Calculated properties

Compound & Space group & Case & measured & Theory & Result \\
\hline
Cu2InAlSeS3 & P1 & (11-1) surface & - & r2SCAN+rVV10 & surface energy 0.68 J/m² \\
uzonite (As$_4$S$_5$) & - & - & - & DFT (r2SCAN) & r2SCAN electronic dielectric constant 5.79 \\
SnPt$_4$Cu$_4$La$_{16}$Ba$_7$O$_{40}$ & P1 & - & - & r2SCAN+U & mass per unit volume 7.36 g/cm3; E$_{compound}$ − E$_{competing}$ phases 53 meV per atom \\
Ta$_2$BaO$_6$ & P$\bar{3}$1m & - & - & HSEsol & formation energy -3.18 eV per atom \\
Si$_3$As$_4$(1 0 0) surface & P$\bar{4}$3m & - & - & r2SCAN+rVV10 & electron affinity at the semilocal level 4.55 eV; semilocal ionisation potential IP = E$_{vac}$ − E$_V$ 5.16 eV \\
monoclinic Ho5CuS4 & C2/m, #12 & - & - & DFT (r2SCAN) & shear modulus 54 GPa; Young's modulus of elasticity 134 GPa \\
Hg2SiO4 & Fddd & - & - & DD-r2SCANH with spin-orbit coupling & E$_g$^dir − E$_g$ (DD-r2SCANH) 0.00 eV \\
Cd4TeSe3 & Pmm2 & (100) surface & - & r2SCAN+rVV10 & surface energy 0.44 J/m² \\
chalcopyrite AlCuTe$_2$ & - & - & - & an optimally tuned hybrid (PBE-based) & optimally tuned α$_{SR}$ 25.6 %; spread of the Wannier function used for tuning 5.69 Å² \\
TiSm$_8$Cs$_8$Ge$_7$Se$_{32}$ & P1 & - & - & HSEsol & mass per unit volume 5.12 g/cm3; E$_{compound}$ − E$_{competing}$ phases 3 meV per atom \\
NdCa$_2$SbO$_6$ & P2$_1$/c & - & - & DFT (r2SCAN) & formation energy -2.85 eV per atom \\
Ba4Nb2WO12 & R3m & - & - & r2SCAN+rVV10 & average volume per atom 14.1 Å³/atom \\
cubic TaKO$_3$ & - & - & bulk modulus = 235 GPa (cubic perovskite, adiabatic), shear modulus = 124 GPa, Young's modulus = 316 GPa & hybrid DFT (HSE06) & bulk modulus K at the HSE06 level 212 GPa; modulus of rigidity from HSE06 137 GPa; E (HSE06) 338 GPa \\
Al$_3$GaCdSb$_4$Se & R3m & - & - & r2SCAN+rVV10 & shear modulus 29 GPa; Young's modulus of elasticity 73 GPa \\
rocksalt ScSb & - & - & - & r2SCAN+rVV10 & shear modulus 42 GPa; Young's modulus of elasticity 106 GPa \\
Ag$_6$SiO$_8$Se & I4$_1$/amd & - & - & DFT (r2SCAN) & shear modulus 24 GPa; Young's modulus of elasticity 67 GPa \\
AuZr$_3$N & Cmcm & - & - & DFT (r2SCAN) & bulk elastic modulus 163 GPa \\
LiGe$_2$As$_3$ & Cc & - & - & r2SCAN+rVV10 & formation energy -0.20 eV per atom \\
MnZn$_3$S$_4$ & P3m1 & - & - & r2SCAN+rVV10 & formation energy -0.99 eV per atom \\
Ti7WN8 & Fm-3m & - & - & DFT (r2SCAN) & calculated band-gap energy 0.00 eV \\
Mn$_2$O$_3$ & Ibca & - & - & DFT (r2SCAN) & net magnetization 0.00 μB/atom \\
CaRbBr$_3$ & Pnma & - & - & r2SCAN+rVV10 & mass per unit volume 3.71 g/cm3; E$_{compound}$ − E$_{competing}$ phases -30 meV per atom; atomization energy per atom 3.72 eV per atom \\
Bi$_2$Ba$_3$O$_6$(1 0 0) surface & I4/mmm & - & - & DFT (r2SCAN) & surface energy 0.37 J/m² \\
Nb$_7$RhLi$_{24}$O$_{32}$ & Cm & - & - & DFT (r2SCAN) & formation energy -2.49 eV per atom \\
CdHg$_4$S$_5$ & I$\bar{4}$m2 & - & - & r2SCAN+rVV10 & bulk elastic modulus 62 GPa \\
MgGeAs$_2$ & I$\bar{4}$2d & - & - & hybrid DFT (HSE06) & calculated lowest direct bandgap 1.41 eV; calculated energy gap including spin-orbit interaction 1.35 eV \\
Nb$_8$TlLi$_3$O$_{22}$ & P1 & - & - & r2SCANh & calculated lowest direct bandgap 3.23 eV; calculated energy gap including spin-orbit interaction 3.17 eV; mass per unit volume 5.28 g/cm3; E$_{compound}$ − E$_{competing}$ phases 37 meV per atom \\
Y$_2$PI$_2$ & R$\bar{3}$m & - & - & r2SCAN+rVV10 & formation energy -1.77 eV per atom \\
GaSiSb & P$\bar{3}$m1 & - & - & r2SCAN+rVV10 & bulk elastic modulus 65 GPa \\
Cd$_2$K$_2$O$_3$ & P2$_1$/c & - & - & DFT (r2SCAN) & mass per unit volume 4.58 g/cm3; E$_{compound}$ − E$_{competing}$ phases 0 meV per atom; atomization energy per atom 3.05 eV per atom \\
Zn$_2$La$_2$O$_5$ & Pnma & - & - & hybrid DFT (HSE06) & formation energy -2.57 eV per atom \\
Mg3Hg2Se5 & C2 & - & - & hybrid DFT (HSE06) & calculated band-gap energy 1.99 eV \\